DFT results

crystal, space group, system, method, remark, mean outward shift of the defect site's first shell of neighbours [Å], largest shift of a host atom [Å]
In2GaAlSb4, #6, "neutral antimony-site vacancy (V_Sb) (site 7 of 8), simulation box of 32 atoms", DFT-r2SCAN, -, -0.285, 0.851
ZrNH, #216, "neutral hydrogen-site vacancy (V_H), simulation box of 48 atoms", DFT-r2SCAN, -, 0.112, 0.112
Rb3CoH6, Fm-3m, "neutral Co vacancy, 40-atom cell", DFT-PBEsol, -, -0.452, 1.691
CaPtGa, P-6m2, "neutral Ga-on-Ca antisite, 36-atom cell", DFT-r2SCAN, -, -0.269, 0.565
Ba3Mg2Cu2Sb4, P-3m1, "neutral Sb vacancy (4-fold site), 44-atom cell", DFT-r2SCAN, -, -0.049, 0.105
GaAl5N4P2, #156, "neutral aluminum-on-phosphorus antisite defect (Al_P) (next to 4 Al), simulation box of 36 atoms", DFT-r2SCAN, -, 0.157, 0.689
TiPtNiZn, I-4m2, "neutral Zn vacancy, 32-atom cell", DFT-r2SCAN, -, -0.045, 0.133
Ga6P3As2Sb, Pmm2, "neutral Sb-on-P antisite (site 2 of 3), 24-atom cell", DFT-r2SCAN, -, 0.180, 0.209
MgO8Cl2, #14, "neutral oxygen-site vacancy (V_O) (site 4 of 4), simulation box of 44 atoms", DFT-HSE06, -, -0.028, 0.303
Ga2Al3P3Sb2, #44, "neutral antimony-site vacancy (V_Sb), simulation box of 30 atoms", DFT-r2SCAN, -, -0.296, 0.602
NaMgIrH6, #216, "neutral hydrogen-site vacancy (V_H), simulation box of 36 atoms", DFT-r2SCAN, -, 0.013, 0.054
Zr6C5O, #12, "neutral zirconium-site vacancy (V_Zr) (site 1 of 2), simulation box of 36 atoms", DFT-r2SCAN, -, 0.122, 0.138
BaSrTe2, #166, "neutral tellurium-site vacancy (V_Te), simulation box of 28 atoms", DFT-r2SCAN, -, 0.075, 0.102
CuHg2GaSe4, #121, "neutral copper-on-gallium antisite defect (Cu_Ga), simulation box of 32 atoms", DFT-r2SCAN, -, -0.041, 0.087
Sc3CoAl3Sn2, #157, "neutral aluminum-site vacancy (V_Al), simulation box of 27 atoms", DFT-r2SCAN, -, -0.025, 0.150
PtNiCu6, C2/m, "neutral Ni-on-Pt antisite, 32-atom cell", DFT-r2SCAN, -, -0.053, 0.064
Bi3AsSe2, #15, "neutral bismuth-site vacancy (V_Bi) (site 2 of 2), simulation box of 36 atoms", DFT-r2SCAN, "doubtful: the cells may differ in a second way, such as a distortion that only some of them made, so their differences needn't come from the stated change", -0.026, 0.762
Mg3Pd, P63cm, "neutral Pd vacancy, 24-atom cell", DFT-r2SCAN, -, 0.036, 0.196
WMoSSe2Te, #156, "neutral sulfur-on-tungsten antisite defect (S_W) (next to 6 Se), simulation box of 48 atoms", r2SCAN+D3(BJ), -, 0.087, 0.207
YScN2, #12, "neutral nitrogen-site vacancy (V_N) (next to 1 Sc and 5 Y), simulation box of 32 atoms", DFT-r2SCAN, -, 0.073, 0.106
In2GaAl3Sb6, #25, "neutral indium-site vacancy (V_In), simulation box of 48 atoms", DFT-r2SCAN, -, -0.368, 0.423
RuPtNi2Al2, #99, "neutral platinum-on-aluminum antisite defect (Pt_Al) (8-fold site), simulation box of 24 atoms", DFT-r2SCAN, -, 0.099, 0.196
LaCoGeN, #129, "neutral cobalt-site vacancy (V_Co), simulation box of 32 atoms", DFT-r2SCAN, -, -0.079, 0.094
ZrCr2Al4, I4/mmm, "neutral Zr-on-Al antisite, 28-atom cell", DFT-r2SCAN, -, 0.058, 0.162